DFT results

Formula  Space group  System  Method  Longitudinal modulus used as AMSET input [GPa]
LiMgSb  P4/nmm, tetragonal  temperature: 900, bands: hse06, carriers: holes, doping: 19  strained cells' stresses (r2SCAN+rVV10)  48
CsBiSb  C2/m, monoclinic  temperature: 600, bands: hse06, carriers: holes, doping: 19  strained cells' stresses (r2SCAN+rVV10)  26
CuAu2NbTe4  P-42m, tetragonal  temperature: 600, bands: hse06, carriers: electrons, doping: 19  strained cells' stresses (r2SCAN)  58
O1-NiO2  -  temperature: 600, bands: hse06, carriers: electrons, doping: 19  strained cells' stresses (r2SCAN+U)  121
Na2MgSi  P63/mmc, hexagonal  temperature: 600, bands: hse06, carriers: holes, doping: 19  strained cells' stresses (r2SCAN+rVV10)  66
AcP  Fm-3m, cubic  temperature: 600, bands: hse06, carriers: electrons, doping: 19  strained cells' stresses (r2SCAN+rVV10)  131
GeSbTe  P3m1, trigonal  temperature: 900, bands: hse06, carriers: electrons, doping: 19  strained cells' stresses (r2SCAN+rVV10)  67
SrNb2Se4  Pbcm, orthorhombic  temperature: 600, bands: hse06, carriers: holes, doping: 19  strained cells' stresses (r2SCAN)  118
Sr4Bi2Te  I-42d  temperature: 600, bands: hse06, carriers: electrons, doping: 19  strained cells' stresses (r2SCAN)  58
Ga3PTe3  Cc  temperature: 900, bands: hse06, carriers: holes, doping: 19  strained cells' stresses (r2SCAN)  77
NaAgIn2Se4  P2/c, monoclinic  -  strained cells' stresses (r2SCAN+rVV10)  95
PbPtS3  Pnma  temperature: 600, bands: hse06, carriers: electrons, doping: 19  strained cells' stresses (r2SCAN+rVV10)  87
Ba4PdP2  I-42d, tetragonal  temperature: 600, bands: hse06, carriers: electrons, doping: 19  strained cells' stresses (r2SCAN+rVV10)  59
In4Al4SnSiTe8  P-4, tetragonal  temperature: 600, bands: hse06, carriers: electrons, doping: 19  strained cells' stresses (r2SCAN+rVV10)  58
HgS  C2/c, monoclinic  temperature: 600, bands: hse06, carriers: electrons, doping: 19  strained cells' stresses (r2SCAN)  33
Se8S  P1, triclinic  temperature: 600, bands: hse06, carriers: holes, doping: 19  strained cells' stresses (r2SCAN)  23
MgTe  Fm-3m, cubic  temperature: 600, bands: hse06, carriers: electrons, doping: 19  strained cells' stresses (r2SCAN+rVV10)  99
KNaAl2Sb8  Pmn21  temperature: 600, carriers: electrons, doping: 19  strained cells' stresses (r2SCAN+rVV10)  49
Ag2ZnTiTe4  I-42m, tetragonal  temperature: 600, bands: hse06, carriers: holes, doping: 19  strained cells' stresses (r2SCAN)  60
YBiTe3  Fddd, orthorhombic  temperature: 600, bands: hse06, carriers: holes, doping: 19  strained cells' stresses (r2SCAN)  52
Sb2TeS2  Pnma, orthorhombic  temperature: 900, bands: hse06, carriers: holes, doping: 19  strained cells' stresses (r2SCAN+rVV10)  34
MgHgTe2  R3m, rhombohedral  -  strained cells' stresses (r2SCAN+rVV10)  58
LiTiRhSi  F-43m, cubic  temperature: 900, bands: hse06, carriers: holes, doping: 19  strained cells' stresses (r2SCAN)  287
galena (PbS)  Fm-3m, cubic  temperature: 300, bands: hse06, carriers: holes, doping: 19  strained cells' stresses (r2SCAN+rVV10)  105
BiGaGe2Te6  R3  temperature: 600, bands: hse06, carriers: holes, doping: 19  strained cells' stresses (r2SCAN+rVV10)  47
Al5C3N  P63/mmc, hexagonal  -  strained cells' stresses (r2SCAN)  346
AgHg2AlTe4  I-42m, tetragonal  temperature: 600, bands: hse06, carriers: holes, doping: 19  strained cells' stresses (r2SCAN+rVV10)  66
HfBr2  P63/mmc, hexagonal  temperature: 600, bands: hse06, carriers: holes, doping: 19  strained cells' stresses (r2SCAN+rVV10)  72
CsGaGe28P4  F-43m, cubic  temperature: 300, bands: hse06, carriers: electrons, doping: 19  strained cells' stresses (r2SCAN+rVV10)  113
ScSnS3  R-3, rhombohedral  temperature: 300, carriers: holes, doping: 19  strained cells' stresses (r2SCAN+rVV10)  82
Y3Au3Sb4  I-43d, cubic  temperature: 600, bands: hse06, carriers: holes, doping: 19  strained cells' stresses (r2SCAN+rVV10)  151
HgIn4P4S  R3m, rhombohedral  -  strained cells' stresses (r2SCAN+rVV10)  108